Simulation summary

Task: estimate the a dielectric-dependent hybrid with spin–orbit coupling result for PbTiO<sub>3</sub>/Ba<sub>0.5</sub>Sr<sub>0.5</sub>TiO<sub>3</sub>, coherently strained to (001)-oriented SrTiO<sub>3</sub> (remark: this method failed a lab check: barrier for electrons).
Answer: conduction band offset E<sub>c</sub>(Ba<sub>0.5</sub>Sr<sub>0.5</sub>TiO<sub>3</sub>) − E<sub>c</sub>(PbTiO<sub>3</sub>) 0.016 eV

Q: What does HSE06 with spin–orbit coupling give for In0.4375Ga0.5625As0.1875P0.8125/In0.125Al0.5Ga0.375As on GaAs(001)?
A: The conduction band offset E<sub>c</sub>(In<sub>0.125</sub>Al<sub>0.5</sub>Ga<sub>0.375</sub>As) − E<sub>c</sub>(In<sub>0.4375</sub>Ga<sub>0.5625</sub>As<sub>0.1875</sub>P<sub>0.8125</sub>) is 0.255 eV, the valence band offset E<sub>v</sub>(In<sub>0.4375</sub>Ga<sub>0.5625</sub>As<sub>0.1875</sub>P<sub>0.8125</sub>) − E<sub>v</sub>(In<sub>0.125</sub>Al<sub>0.5</sub>Ga<sub>0.375</sub>As) is -0.142 eV, the theoretical bandgap of In<sub>0.4375</sub>Ga<sub>0.5625</sub>As<sub>0.1875</sub>P<sub>0.8125</sub> is 1.740 eV and the theoretical bandgap of In<sub>0.125</sub>Al<sub>0.5</sub>Ga<sub>0.375</sub>As is 1.853 eV.

Q: What does HSE06 with spin–orbit coupling give for GaSb/AlP<sub>0.1875</sub>Sb<sub>0.8125</sub>, coherently strained to (001)-oriented GaSb?
A: The conduction band offset E<sub>c</sub>(AlP<sub>0.1875</sub>Sb<sub>0.8125</sub>) − E<sub>c</sub>(GaSb) is 0.185 eV, the valence band offset E<sub>v</sub>(GaSb) − E<sub>v</sub>(AlP<sub>0.1875</sub>Sb<sub>0.8125</sub>) is 0.534 eV, the theoretical bandgap of GaSb is 0.589 eV and the theoretical bandgap of AlP<sub>0.1875</sub>Sb<sub>0.8125</sub> is 1.307 eV.

Q: What does HSE06 with spin–orbit coupling give for In<sub>0.375</sub>Ga<sub>0.625</sub>As/GaAs<sub>0.5625</sub>Sb<sub>0.4375</sub>, coherently strained to (001)-oriented GaAs<sub>0.5625</sub>Sb<sub>0.4375</sub>?
A: The conduction band offset E<sub>c</sub>(GaAs<sub>0.5625</sub>Sb<sub>0.4375</sub>) − E<sub>c</sub>(In<sub>0.375</sub>Ga<sub>0.625</sub>As) is 0.402 eV, the valence band offset E<sub>v</sub>(In<sub>0.375</sub>Ga<sub>0.625</sub>As) − E<sub>v</sub>(GaAs<sub>0.5625</sub>Sb<sub>0.4375</sub>) is -0.315 eV, the theoretical bandgap of In<sub>0.375</sub>Ga<sub>0.625</sub>As is 0.672 eV and the theoretical bandgap of GaAs<sub>0.5625</sub>Sb<sub>0.4375</sub> is 0.758 eV.